First-principles data

Sr2ZnP2 [#139] by mBJ => effective mass of electrons 0.53 m0